Computed values

Within r²SCAN-L, InGa<sub>4</sub>As<sub>3</sub>Sb<sub>2</sub> (R3m) is found to have a computed band gap of 0.0 eV.
RuRhAl<sub>12</sub> (Amm2) was studied in PBEsol, where its density of states within about 0.4 eV of the Fermi level equals 0.325 states/eV per atom.
The (010) surface of BaI4 (P-1) (15.7 Å film) was studied in PET-OMAD-S (machine-learned potential), where its surface energy equals 0.2 J/m².
Within r2SCAN, a substitutional phosphorus impurity at the selenium site in CaLaSe<sub>2</sub> (I4<sub>1</sub>/amd) (1 in 16) is found to have a substitution energy of 0.7 eV.
Within vdW-DF3-opt1, the (11-20) surface plane of CsIBr<sub>2</sub> (cesium dibromoiodide) (R-3m) (9.6 Å film) is found to have a surface energy of 0.2 J/m².
Within LDA, a substitutional vanadium impurity at the zirconium site in ZrNiCu<sub>4</sub> (F-43m) (25% V) is found to have a density of states within about 0.4 eV of the Fermi level of 0.558 states/eV per atom.
Within LMBJ, Ba<sub>2</sub>SrCaP<sub>2</sub>O (Immm) is found to have a hole mass (harmonic mean over directions) of 0.435 m_e.
a Rb<sub>2</sub>AgNiF<sub>6</sub>(1 1 0) slab (Fm-3m) (11.9 Å film) was studied in r2SCAN, where its surface energy equals 0.5 J/m².